DFT results

- tetragonal lead fluoroiodide (PbIF) (P4/nmm): r2SCAN, of the electrons alone, at long wavelengths birefringence 0.373, refraction index 2.340
- K3BC2N2 (Imm2): r2SCAN, of the electrons alone, at long wavelengths birefringence 0.490, refraction index 1.869
- monoclinic K2Li2Be3F10 (P2/c): r2SCAN, of the electrons alone, at long wavelengths birefringence 0.007, refraction index 1.350
- hexagonal KCuSe (P63/mmc): r2SCAN, of the electrons alone birefringence 0.851, refraction index 2.539
- tetragonal thorium oxysulfide (ThOS) (P4/nmm): r2SCAN, of the electrons alone birefringence 0.081, refraction index 2.591
- tetragonal PdAl2S4 (I4/m): r2SCAN, of the electrons alone, at long wavelengths birefringence 0.392, refraction index 2.533
- KBaP (Pnma): r2SCAN, of the electrons alone, at long wavelengths birefringence 0.081, refraction index 2.321
- Cs2KBiCl6 (R-3): r2SCAN, of the electrons alone birefringence 0.001, refraction index 1.673
- TlMgCl3 (Pm-3m): r2SCAN, of the electrons alone, at long wavelengths birefringence 0.000, refraction index 1.883
- orthorhombic phosphorus pentoxide (P2O5) (Fdd2): r2SCAN, of the electrons alone, at long wavelengths birefringence 0.044, refraction index 1.575 [measured: size of the birefringence = 0.044 (orthorhombic (metastable)), refractive index = 1.589 (orthorhombic, at 589 nm, greatest principal value, metastable phase)]
- matlockite (lead chlorofluoride) (P4/nmm): r2SCAN, of the electrons alone, at long wavelengths birefringence 0.123, refraction index 2.083 [measured: refractive index = 2.15 (single crystal, at 420 nm)]
- cubic CsNaHfF6 (F-43m): r2SCAN, of the electrons alone, at long wavelengths birefringence 0.000, refraction index 1.420